{"formula": "VSnO4", "sg": "Pmn2_1", "xc": "r²SCAN", "lowest zone-centre optic mode frequency (negative when imaginary) [cm^-1]": -255.4}